Computed values

* zircon-type yttrium chromate(V), (1 1 0)-oriented surface, 5.0 Å slab: DFT-HSE06 (remark: doubtful: this k-mesh is coarse for a metal) CBM depth below vacuum 4.7 eV
* CaPtPdGa2 (P4/nmm): PET-OMAD-S (machine-learned potential) bulk modulus 101 GPa
* Mn2Ge, (10-10) film, thickness ~14 Å, Fe replacing the outermost Mn atoms: BLYP work function 4.2 eV
* La3Al5SnO14 (P321): DFT-PBEsol direction-averaged hole mass mh (harmonic mean) 2.856 m₀
* CaBiO2Cl (P21/m): DFT-PBEsol volume per atom 19 Å³/atom
* GaAlNAs (Pmn21): DFT-PBEsol average DOS within approximately ±0.4 eV of the Fermi level 0.074 states/eV per atom
* Sc4Te3Se (Pm-3m): rMS-RPBEl average DOS within approximately ±0.4 eV of the Fermi level 0.763 states/eV per atom
* CaMgAu2 (P4/mmm), neutral Mg on the Ca site, relative to the pure elements, supercell of 32 atoms: PET-MAD-S 1.6 (machine-learned potential) E_form 0.6 eV
* RbSnCl2I (P-1), neutral Cl monovacancy, relative to the pure elements, supercell of 30 atoms: DFT-r2SCAN E_form 2.9 eV
* Y2CrPt3Si4 (P-4m2), neutral Y on the Pt site (4-fold site), 30-site supercell: PBEsol+DMFT largest local d moment surviving at long times in the paramagnet 3.193 μ_B, instantaneous d-shell moment (maximum over sites) 3.499 μ_B
* BaWO4 (C2/c): vdW-DF calculated largest gap near EF 4.702 eV, calculated energy gap between occupied and unoccupied states 4.702 eV
* MnPtCu2 (I4/mmm), (100) surface, 7.4 Å film: DFT-r2SCAN average nearest-neighbor distance 2.580 Å, distance between the top and bottom atomic planes of the slab 5.675 Å, minimum interatomic distance 2.558 Å
* SrScPd2Al (I-4m2), Pb on the Al site, on 1 of 5 sublattice sites: DFT-r2SCAN energy of substitution 0.4 eV
* (0 1 0) Pd3Te2 surface (Ibam), 10.9 Å slab: HSE12 average DOS within approximately ±0.2 eV of the Fermi level 0.479 states/eV per atom
* (11-20) BaReF6 surface (R-3m), 11.2 Å slab: DFT-HSE06 largest atomic spin magnetic moment 1.794 μ_B
* (1 1 0) ZnAl surface (P4/mmm), 7.9 Å slab: DFT-r2SCAN surface energy per unit area 1.0 J m-2
* (1 0 1) WNi3Zn2 surface (P4/mmm), 12.9 Å slab: DFT-r2SCAN surface energy per unit area 2.4 J m-2
* Sn4PtS5Se5 (Cm): r2SCAN+D3(BJ) average spacing between adjacent layers 6.031 Å
* Hf4NbZn5 (P4/mmm): DFT-r2SCAN volume per atom 17 Å³/atom
* (0 0 1) manganese ditelluride surface (Pa-3), 12.6 Å slab: SevenNet-l3i5 (machine-learned potential) surface energy per unit area 0.3 J m-2
* WHfTiS6 (P312): PET-OMat-S (machine-learned potential) isotropic aggregate VS 3.115 km/s, Debye temperature from elastic wave velocities 383.2 K
* TaSn2 (I4/mcm), (101) surface, 10.8 Å film: rVV10 (remark: doubtful: it includes the strain energy of another functional's geometry) surface energy per unit area 1.2 J m-2
* (10-10) La2RuCo3 surface (P63/mmc), 13.3 Å slab: DFT-PBEsol work function 2.4 eV
* BaSrZn2SiSn (P3m1), (11-20) surface, 6.7 Å film: vdW-DF2 average DOS within approximately ±0.2 eV of the Fermi level 0.439 states/eV per atom